Simulation summary

1. BaZrO3 [R-3, no. 148]: r2SCAN meta-GGA hole effective mass in the ab plane 4.2 m_0, m*_h,∥c 6.6 m_0
2. Fr2PbF8 [C2/m]: r2SCAN meta-GGA hole mass 28° off the ab-plane normal 6.2 m_0, hole effective mass along b 9.1 m_0, hole effective mass m_h* at 8° to the [10−1] axis 47 m_0
3. AgBO2 [C2/m, no. 12]: r2SCAN meta-GGA hole mass 6° off the ab-plane normal 1.3 m_0, m_h* (6° from a) 3.7 m_0, hole effective mass along b 4.0 m_0
4. USnCl6 [P-31c, no. 163]: r²SCAN+U hole effective mass in the ab plane 1.0 m_0, m*_h,∥c 3.9 m_0